Computed values

## ordered In0.5Ga0.125Al0.375P [Cm], neutral indium vacancy (site 3 of 3), 32-atom supercell
r2SCAN results
largest spin moment on one atom: 0.076 μB

## Ni3Rh [P6_3/mmc]
TM results
density of states within about 0.2 eV of the Fermi level: 1.500 states/eV per atom
spin polarisation near the Fermi level: -71.04 %
largest spin moment on one atom: 0.833 μB